Simulation summary

1. P2/c YTaO4(001) with a P42/mnm RuO2(100) overlayer, coincidence cell 2: r2SCAN+rVV10 closest atomic contact across the interface 2.00 Å, interfacial dipole shift -0.296 eV
2. P21/c MoO2(010) on Fm-3m SrTe(100): r2SCAN+rVV10 closest atomic contact across the interface 2.46 Å, interfacial dipole shift 1.93 eV
3. Pnma SrRuO3(010) on Pnma CaSnO3(010): r2SCAN+rVV10 closest atomic contact across the interface 1.97 Å, interfacial dipole shift 1.53 eV
4. P42/mnm GeO2(100) with an I4/m Ti5Te4(110) overlayer: r2SCAN+rVV10 closest atomic contact across the interface 1.99 Å, interfacial dipole shift -2.08 eV